First-principles data

PET-OMat-S (machine-learned potential) run on Se1 Te3 W2 (P-6m2), P3m1 order with 0% unlike pairs (remark: doubtful: it includes the strain energy of another functional's geometry) finished: energy relative to the P3m1 ordering with 7% unlike pairs = 0.978 meV/atom